bare Mo(110) versus methylated amorphous SiO₂ (a model of SiOCH), with 2.8 Si-CH₃ and 1.4 OH per nm², initial uptake of Mo(C6H6)2 with no inhibitor, p_precursor = 10 Pa; transition-state theory on rev-vdW-DF2//r2SCAN+rVV10 (no better than guessing on published processes) (remark: this method missed its lab check on sticking probabilities; first steps on ideal surfaces, not a film's selectivity; one patch of a glass that a learned potential made; the slab may have a lower form; this approach missed its lab check on selectivity; uptake on Mo(110) may be too high; uptake on SiOCH may be too low); log10 of the uptake selectivity for Mo(110) over SiOCH (ratio of rates) at 150 °C: 14.7